Q: What does transition-state theory on HSE06-D3(BJ)//r2SCAN+rVV10 give for the etch step (*O)3Si(CH3) + H2O(g) → (*O)3Si(OH) + CH4(g) (H2O replacing CH3) on a-SiO2 (4.1 Si-CH3/nm²) (at the Si that starts bonded to O at 1.62, O at 1.64, O at 1.67 and C at 1.85 Å, whose 1.85 Å bond breaks, 1.45 nm² cell) (remark: r2SCAN+rVV10 missed its lab check on barriers; may include the release of crowding strain; one patch of a glass that a learned potential made; one site of one small amorphous model)?
A: The log10 reaction rate (s⁻¹ per free site, from gas, 1 Torr, 25 °C) is -28.1, the log10 reaction rate (s⁻¹ per free site, from gas, 1 Torr, 250 °C) is -15.2, the log10 reaction rate (s⁻¹ per free site, from gas, 1 Torr, 600 °C) is -8.2, the log10 of the rate constant in s⁻¹ for reaction from the adsorbed state at 25 °C is -23.8, the log10 of the rate constant in s⁻¹ for reaction from the adsorbed state at 250 °C is -8.9 and the log10 of the rate constant in s⁻¹ for reaction from the adsorbed state at 600 °C is -1.1.

Task: estimate the transition-state theory on r2SCAN+rVV10 result for the etch step (*Si)2SiCl2 + HCl(g) → (*Si)SiCl3 + *SiH (HCl breaking the Si-Si back bond; once the site has reacted with 1 HCl) on dimer-reconstructed Si(100)-(2×1) surface with each dimer atom capped by one Cl (1.18 nm² cell) (remark: this method missed its lab check on barriers; includes the strain of a crowded layer).
Answer: log10 of the rate per empty site in s⁻¹ for gas-phase reactant at 1 Torr crossing the barrier at 25 °C -22.7, log10 of the rate per empty site in s⁻¹ for gas-phase reactant at 1 Torr crossing the barrier at 250 °C -11.9, log10 of the rate per empty site in s⁻¹ for gas-phase reactant at 1 Torr crossing the barrier at 600 °C -6.0, log10 of the rate constant (s⁻¹) from the adsorbed state at 25 °C -17.3 and log10 of the rate constant (s⁻¹) from the adsorbed state at 250 °C -5.4